Computed values

Formula & Space group & Theory & Theoretical maximum gap around the Fermi energy [eV] & Theoretical electronic gap between occupied and empty levels [eV] & Maximum site-projected spin moment [Bohr magnetons] \\
\hline
rhombohedral SrNi$_{2}$As$_{2}$O$_{8}$ & R$\bar{3}$, no. 148 & DD-RSH-CAM & 6.391 & 6.391 & 1.850 \\